First-principles data

Cd₂MgZnAs₂I₂ [Pm], 1/1 SL | DFT-PBEsol | density 4.760 g/cm³ | mean distance to the nearest neighbour 2.569 Å | lattice constant a 7.719 Å | lattice constant b 4.440 Å | lattice constant c 7.740 Å | β of the conventional cell 109.2 °
TaSiC₂ [I4̄2d] | DFT (LDA) (remark: doubtful: it includes the strain energy of another functional's geometry) | formation energy 0.15 eV/atom
HfZrMo₂N₄ [P6̄m2], 1/1 SL | PET-MAD-S 1.6 (machine-learned potential) | formation energy -1.05 eV/atom
Pb₂CSi [P4̄m2] | r²SCAN+D3(BJ) (remark: doubtful: it includes the strain energy of another functional's geometry) | formation energy 1.09 eV/atom
Pt3Se4Te2, sheet, two layers, turned 180°, Se over Te | DFT (LDA) (remark: doubtful) | work function 5.54 eV
Ba₂Bi [I4/mmm] | DFT-PBEsol | volume 42.9 Å³/atom
Cs₂AgAuO₂ [C2/m], 1/1 SL | DFT-r2SCAN | mean electron effective mass 0.94 m_e
GaInO₃ [Cm] | DFT-PBE (remark: doubtful: it includes the strain energy of another functional's geometry) | formation energy -1.56 eV/atom